Q: What does the study of a defect (r2SCAN, against HSE06's band edges) give for Mg at the Bi position in Bi2 Mo1 O6 (Aea2, No. 41)?
A: The formation energy of the defect with the Fermi level at mid-gap, under growth conditions that favour it is 1.33 eV.

Task: estimate the the study of a defect (r2SCAN+rVV10, against HSE06's band edges) result for a H interstitial defect in monazite-type praseodymium phosphate.
Answer: formation energy of the defect with the Fermi level at mid-gap, under growth conditions that favour it 1.84 eV

Q: What does the study of a defect (r2SCAN+rVV10, against HSE06's band edges) give for interstitial N in Bi3SbTe6 (R-3m)?
A: The formation energy of the defect with the Fermi level at mid-gap, under growth conditions that favour it is 3.41 eV and the formation energy of the interstitial with the Fermi level at midgap, referenced to the pure element is 2.38 eV.

Task: estimate the the study of a defect (r2SCAN, against HSE06's band edges, with one trapped carrier's self-interaction removed) result for Lu at the Hf position in Ag2 Hf1 O6 Te1 (R3, No. 146).
Answer: formation energy of the defect with the Fermi level at mid-gap, under growth conditions that favour it 1.16 eV